Simulation summary

Within HSE06+SOC, a freestanding sheet of TiSSe (keeping the SnSSe lattice) is found to have a theoretical Eg of 1.02 eV.
Within rSCAN, rock-salt ScAs (space group Fm-3m) is found to have an electronic density of states near the Fermi level (within about 0.2 eV) of 0.110 states/eV per atom.
BaAl2HfO6 (space group I-42m) was studied in GGA-PBEsol, where its E_f equals -3.02 eV atom⁻¹.
W4Se5Te3 (space group P3m1) (+0.75% biaxial strain in the (0001) plane) was studied in PBE+D3(BJ), where its lattice parameter along the a axis equals 3.385 Å, its lattice constant c equals 26.22 Å, its crystal density equals 9.655 g cm⁻³, its mean nearest-neighbour distance equals 2.592 Å, its minimum first-shell coordination distance d_min of Se equals 2.548 Å and its maximum first-shell Se–neighbour separation r_max equals 2.558 Å.
Within GGA-PBEsol, ZnSiN2 (space group R3m) (remark: doubtful) is found to have an average high-frequency dielectric constant of 6.144.
Ge2SiN4 (space group Cc) (4 GPa) was studied in mBJ, where its theoretical direct band gap equals 3.952 eV.
Within GGA-PBEsol, TcO3 (space group Pm-3m) is found to have an avg. Fermi velocity vF of 7.742 10⁵ m/s, a Hill-averaged shear modulus GH of 122.7 GPa, a VRH Young's modulus of 312.7 GPa, an elastic stiffness constant C11 of 574.3 GPa, an elastic stiffness constant C12 of 58.94 GPa and an elastic stiffness constant C44 of 70.86 GPa.
Within GGA-PBEsol, HfWSe2Te2 (space group P2/m) (remark: doubtful: it relaxed to a cell whose proportions differ from the given one's by over 8%) is found to have an electronic density of states near the Fermi level (within about 0.2 eV) of 0.576 states/eV per atom.